Computed values

Crystal	System	Functional	Remark	Result
bare W(110) slab	reaction Et2S → C2H5S* + C2H5* (Et2S = diethyl sulfide), in-plane cell area 1.13 nm², pressure of the gas 10 Pa	transition-state theory on rev-vdW-DF2//r2SCAN+rVV10	this method missed its lab check on sticking probabilities; with estimated vibrations	log k (base 10, k in s⁻¹) for the surface reaction from the adsorbed state at 250 °C 5.7
amorphous Si₃N₄ with 4.3 NH₂ and 4.3 NH per 100 Å² of surface	reaction [C5H9O2]* + HfCl4 → Cl* + [C5H9O2]HfCl3 at a full inhibitor layer of pivalic acid (bound by tBuCOOH + NH2* → C5H9O2* + NH3; 3.4 per nm²), less one molecule per cell,, in-plane cell area 1.16 nm², pressure of the gas 10 Pa	transition-state theory on optB88-vdW//r2SCAN+rVV10	not checked against measurements; an unconfirmed saddle; its edge-sharing tetrahedra may be unusually reactive; one patch of a glass that a learned potential made; the slab has a lower form; with estimated vibrations	log k (base 10, k in s⁻¹) for the surface reaction from the adsorbed state at 250 °C -4.7
amorphous Al₂O₃ surface with an OH density of 7.2 nm⁻²	reaction O-H* + MoCl5 → O-MoCl4* + HCl at a full inhibitor layer of butylphosphonic acid (bound by BuPO3H2 + OH* → PC4H10O3* + H2O; 5.4 per nm²), less one molecule per cell,, in-plane cell area 1.11 nm², pressure of the gas 10 Pa	transition-state theory on optB88-vdW//r2SCAN+rVV10	not checked against measurements; from a constrained structure, not a true saddle; one patch of a glass that a learned potential made; the reference layer relaxed to a lower form; the slab has a lower form; the true top may be higher; with estimated vibrations	log k (base 10, k in s⁻¹) for the surface reaction from the adsorbed state at 400 °C -7.4
amorphous Ta₂O₅ surface with an OH density of 4.7 nm⁻²	reaction O-H* + Ru(EtCp)2 → O-Ru(EtCp)* + EtCpH (Ru(EtCp)2 = bis(ethylcyclopentadienyl)ruthenium) at a full inhibitor layer of (dimethylamino)trimethylsilane (bound by SiMe3(NMe2) + H* → SiC3H9* + C2H7N; 3.9 per nm²), in-plane cell area 1.27 nm², pressure of the gas 10 Pa	transition-state theory on rev-vdW-DF2//r2SCAN+rVV10	not checked against measurements; crowded by its periodic images; from a constrained structure, not a true saddle; one patch of a glass that a learned potential made; the slab has a lower form; with estimated vibrations	log k (base 10, k in s⁻¹) for the surface reaction from the adsorbed state at 250 °C -54.0
bare Ru(0001) slab	reaction Hf(NEtMe)4 → Hf(NEtMe)3* + NEtMe* (Hf(NEtMe)4 = tetrakis(ethylmethylamido)hafnium) at a full inhibitor layer of acetic acid (bound by AcOH → C2H3O2* + ½ H2; 7.6 per nm²), in-plane cell area 1.57 nm², pressure of the gas 10 Pa	transition-state theory on optB88-vdW//r2SCAN+rVV10	not checked against measurements; a surface atom is drawn up, over an unknown barrier; from a constrained structure, not a true saddle; its electronic state is in doubt; with estimated vibrations	log k (base 10, k in s⁻¹) for the surface reaction from the adsorbed state at 250 °C -46.4
H-passivated Ge(100)-2×1 with each dimer atom bonded to one H	reaction Ge-H* + SiMe3(NMe2) → Ge-NMe2* + SiHMe3 (SiMe3(NMe2) = (dimethylamino)trimethylsilane), in-plane cell area 1.28 nm², pressure of the gas 10 Pa	transition-state theory on HSE06-D3(BJ)//r2SCAN+rVV10	r2SCAN+rVV10 missed its lab check on sticking probabilities; with estimated vibrations	log k (base 10, k in s⁻¹) for the surface reaction from the adsorbed state at 250 °C -5.1
H-passivated Si(100)-2×1 with each dimer atom bonded to one H	reaction Mo(MeCp)(CO)2(NO) → Mo(CO)2(NO)* + MeCp* (opening one of the surface's Si-Si bonds; Mo(MeCp)(CO)2(NO) = dicarbonyl(methylcyclopentadienyl)(nitrosyl)molybdenum), in-plane cell area 1.18 nm², pressure of the gas 10 Pa	transition-state theory on HSE06-D3(BJ)//r2SCAN+rVV10	r2SCAN+rVV10 missed its lab check on sticking probabilities; a lower path may exist; with estimated vibrations	log k (base 10, k in s⁻¹) for the surface reaction from the adsorbed state at 250 °C -13.5
bare Mo(110) slab	reaction [C4H7O]* + Ru(tmm)(CO)3 → [C4H7O]Ru(tmm)(CO)2* + CO (Ru(tmm)(CO)3 = tricarbonyl(trimethylenemethane)ruthenium) at a full inhibitor layer of butanal (bound by butanal → C4H7O* + ½ H2; 5.9 per nm²), less one molecule per cell,, in-plane cell area 1.54 nm², pressure of the gas 10 Pa	transition-state theory on optB88-vdW//r2SCAN+rVV10	not checked against measurements; from a constrained structure, not a true saddle; with estimated vibrations	log k (base 10, k in s⁻¹) for the surface reaction from the adsorbed state at 250 °C -12.9
amorphous HfO2 with 6.7 OH per nm²	reaction O-H* + Hf(NMe2)4 → O-Hf(NMe2)3* + HNMe2 (Hf(NMe2)4 = tetrakis(dimethylamido)hafnium) at a full inhibitor layer of methanethiol (bound by MeSH + OH* → CH3S* + H2O; 3.3 per nm²), less one molecule per cell,, 1.19 nm² cell, gas at 10 Pa	transition-state theory on optB88-vdW//r2SCAN+rVV10	not checked against measurements; one patch of a glass that a learned potential made; with estimated vibrations	log k (base 10, k in s⁻¹) for the surface reaction from the adsorbed state at 250 °C 12.7; decadic logarithm of the reaction probability per incident molecule at 250 °C 0.0
clean (100)-oriented TiN surface	reaction Ru(tmm)(CO)3 → Ru(tmm)(CO)2* + CO* (Ru(tmm)(CO)3 = tricarbonyl(trimethylenemethane)ruthenium) at a full inhibitor layer of ethanethiol (bound by EtSH → C2H5S* + ½ H2; 5.0 per nm²), less one molecule per cell,, in-plane cell area 1.78 nm², pressure of the gas 10 Pa	transition-state theory on optB88-vdW//r2SCAN+rVV10	not checked against measurements; a higher saddle may lie on the way; from a constrained structure, not a true saddle; with estimated vibrations	log k (base 10, k in s⁻¹) for the surface reaction from the adsorbed state at 250 °C -9.5
amorphous SiO₂ surface with an OH density of 4.1 nm⁻²	reaction SiMe2(nBu)(NMe2) → SiC8H21N(H)* (in which the surface's O-H bond parts, with what it took from the surface in brackets; SiMe2(nBu)(NMe2) = butyl(dimethylamino)dimethylsilane), in-plane cell area 1.45 nm², pressure of the gas 10 Pa	transition-state theory on ωB97M-V//r2SCAN+rVV10	r2SCAN+rVV10 missed its lab check on sticking probabilities; one patch of a glass that a learned potential made; the saddle may be that of another motion; the slab has a lower form	log k (base 10, k in s⁻¹) for the surface reaction from the adsorbed state at 250 °C 10.4
amorphous Si2N2O with 1.7 NH2, 3.4 OH and 3.4 NH per nm²	reaction N-H* + SiH4 → N-SiH3* + H2, 1.18 nm² cell, gas at 10 Pa	transition-state theory on HSE06-D3(BJ)//r2SCAN+rVV10	r2SCAN+rVV10 missed its lab check on sticking probabilities; its edge-sharing tetrahedra may be unusually reactive; one patch of a glass that a learned potential made; the slab has a lower form; with estimated vibrations	log k (base 10, k in s⁻¹) for the surface reaction from the adsorbed state at 250 °C -2.9
Si₀.₅Ge₀.₅(100)-(2×1) slab with one H adsorbed on each atom of the surface dimers	reaction Si-H* + SiH2Cl2 → Si-Cl* + SiH3Cl, in-plane cell area 1.22 nm², pressure of the gas 10 Pa	transition-state theory on optB88-vdW//r2SCAN+rVV10	r2SCAN+rVV10 missed its lab check on sticking probabilities; one random arrangement of the alloy; with estimated vibrations	log k (base 10, k in s⁻¹) for the surface reaction from the adsorbed state at 250 °C -1.0